Calculated properties

- titanium palladium silicide (TiPdSi2) (Pmn21): MACE-MPA-0 (machine-learned potential) (remark: without LO-TO splitting) highest optical phonon frequency at Γ 305 1/cm
- HfSn4S10 (C2/m): MACE-MPA-0+D3(BJ) (machine-learned potential) (remark: without LO-TO splitting) highest optical phonon frequency at Γ 332 1/cm
- Pd-Au-Sn compound PdAuSn8 (C222): PET-OMAD-S (machine-learned potential) (remark: without LO-TO splitting) highest optical phonon frequency at Γ 157 1/cm
- ordered In0.5Ga0.5As0.75Sb0.25 (R3m): PET-MAD-S 1.6 (machine-learned potential) (remark: without LO-TO splitting) highest optical phonon frequency at Γ 260 1/cm
- Mn-Fe-Ni compound MnFeNi (P3m1): PBEsol (remark: without LO-TO splitting) highest optical phonon frequency at Γ 343 1/cm
- Cd2AsCl (R3m): PBEsol (remark: without LO-TO splitting) highest optical phonon frequency at Γ 221 1/cm
- VGeO4 (Cmmm): MACE-MPA-0 (machine-learned potential) (remark: without LO-TO splitting) highest optical phonon frequency at Γ 726 1/cm
- hafnium tungsten nitride (HfWN2) (P-6m2): LDA (remark: without LO-TO splitting) highest optical phonon frequency at Γ 602 1/cm